Computed values

Formula; Symmetry; Method; Result
CaIr₂As₂; P3₂21; r²SCAN; energy separation ΔE to the next valence band 0.19 eV
NaBi(SO₄)₂; P2₁/m; r2SCAN shifted to the HSE06 gap+SOC; "refractive index n (λ → ∞) 1.78; ion-clamped dielectric constant 3.16; optical constant n at 589 nm 1.81; birefringence in the long-wavelength limit 0.063; optical birefringence at 589 nm 0.065; V_d 33"
Fr2GaF5; P4/mmm; r²SCAN; volume per atom 22.9 A^3/atom
C₆H₁₅BrN₂O₄; P2₁; r2SCAN+rVV10; formation energy per atom -0.54 eV atom⁻¹